DFT results

cubic Mg6SnSiNF (space group F-43m, No. 216) was studied in PET-MAD-S 1.6 (machine-learned potential), where its lowest optical-branch frequency at the BZ center (negative for an imaginary mode) equals -47.27 cm-1.
Within PET-OMat-S (machine-learned potential), cubic RuRhP (ruthenium rhodium phosphide) (space group F-43m, No. 216) is found to have a lowest optical-branch frequency at the BZ center (negative for an imaginary mode) of 201.6 cm-1.
Pd7Ge (space group Fm-3m) was studied in GFN1-xTB (tight binding), where its lowest optical-branch frequency at the BZ center (negative for an imaginary mode) equals 32.71 cm-1.
triclinic C12H11Cl3CoN6 (space group P-1, No. 2) (pressure: 2 GPa) was studied in r2SCAN+D3(BJ), where its lowest optical-branch frequency at the BZ center (negative for an imaginary mode) equals 18.86 cm-1.
Within MACE-MPA-0 (machine-learned potential), hexagonal CsTaCl3 (cesium tantalum chloride) (space group P6_3/mmc, No. 194) is found to have a lowest optical-branch frequency at the BZ center (negative for an imaginary mode) of -39.60 cm-1.
monoclinic C8H8BrNO2 (space group P2_1, No. 4) (pressure: 4 GPa) was studied in MACE-MPA-0+D3(BJ) (machine-learned potential), where its lowest optical-branch frequency at the BZ center (negative for an imaginary mode) equals 18.64 cm-1.
Within PET-OMat-S (machine-learned potential), tetragonal CrRu5Si4 (chromium ruthenium silicide) (space group P4/mmm, No. 123) (remark: not the ground state) is found to have a lowest optical-branch frequency at the BZ center (negative for an imaginary mode) of 61.82 cm-1.
orthorhombic PbHfSe3 (lead hafnium selenide) (space group Amm2, No. 38) was studied in PET-MAD-S 1.6 (machine-learned potential), where its lowest optical-branch frequency at the BZ center (negative for an imaginary mode) equals -40.62 cm-1.
Within PET-OMat-S (machine-learned potential), orthorhombic Ti3FeCu intermetallic (space group Fmmm, No. 69) is found to have a lowest optical-branch frequency at the BZ center (negative for an imaginary mode) of 74.51 cm-1.
TlIn4I5 (space group R-3m) was studied in PBEsol, where its lowest optical-branch frequency at the BZ center (negative for an imaginary mode) equals 24.64 cm-1.
Within HSE06, β-manganese pyrovanadate (space group C2/m, No. 12) (biaxial ε_∥ = -0.8%, (001) plane) is found to have a lowest optical-branch frequency at the BZ center (negative for an imaginary mode) of 89.32 cm-1.
monoclinic SrLi2Y3S6 (strontium lithium yttrium sulfide) (space group C2/m, No. 12) was studied in PET-OMat-S (machine-learned potential), where its lowest optical-branch frequency at the BZ center (negative for an imaginary mode) equals 65.91 cm-1.